Simulation summary

ordered In<sub>0.875</sub>Al<sub>0.125</sub>Sb in No. 38, V<sub>In</sub><sup>0</sup> center (site 2 of 4), 32 atoms per supercell, pure elements as reference
functional: HSE
remark: doubtful: it includes the strain energy of another functional's geometry
formation energy: 3.19 eV

C1 Cr2 Si2 Y2 in No. 12
functional: SevenNet-0 (machine-learned potential)
lowest optical phonon at the zone centre (negative if imaginary): 116.3 cm⁻¹

Ca5 Cd1 Cu2 in No. 69
functional: r²SCAN+SOC
density of states within about 0.4 eV of the Fermi level: 0.654 states/eV per atom

Mg4 Pd1 Zn2 in No. 166, (0001) surface, film 7.2 angstroms in thickness
functional: HSE
calculated band gap: 0.00 eV

Hf1 O8 Si1 Ti2 in No. 44
functional: HSE
formation energy: -3.10 eV per atom

Y3In3Ga2N8 in Pm, neutral Ga vacancy (site 2 of 2), 32-atom cell
functional: DD-r²SCANH
calculated widest gap near the Fermi level: 1.774 eV
calculated gap between filled and empty levels: 1.774 eV
net spin moment of the cell: 3 μB
largest spin moment on one atom: 0.724 μB

Br2 Cl4 Cs2 S1 in No. 139, (101) surface, film 11.9 angstroms in thickness
functional: HSE
calculated smallest direct gap: 2.937 eV

Au1 Pt5 in No. 123, (110) surface, film 5.9 angstroms in thickness
functional: HISS
work function: 5.74 eV

Ni1 Pd2 in No. 139, (100) surface, film 6.8 angstroms in thickness
functional: HSE
magnetic moment: 0.63 μB per atom

Sb3 Sc4 Se1 in No. 65
functional: GGA-PBEsol
density of states within about 0.4 eV of the Fermi level: 0.350 states/eV per atom

InAu2SbBi2 in R3m, (11-20) surface, 4.7 Å film
functional: HSE
electron affinity: 3.99 eV

Cd1 I3 in No. 5, Cl<sub>I</sub> center (site 2 of 4), 1/36 substitution
functional: HSE
remark: doubtful: it relaxed to a cell whose proportions differ from the given one's by over 8%
substitution energy: 0.33 eV

Ti2Bi in I4/mmm, (100) surface, 8.1 Å film
functional: HISS
remark: doubtful: it includes the strain energy of another functional's geometry
surface energy: 1.40 J/m²

In2MnZr2S6 in C2/m, neutral Cu interstitial, 33-atom cell
functional: SCAN+rVV10
remark: not the ground state
net spin moment of the cell: 14.04 μB
largest spin moment on one atom: 4.350 μB

F4 Nb3 O8 Ta1 in No. 25
functional: HSE
formation energy: -3.04 eV per atom

Y5Ir4In in P4/mmm
functional: r²SCAN+SOC
remark: doubtful
density of states within about 0.2 eV of the Fermi level: 0.392 states/eV per atom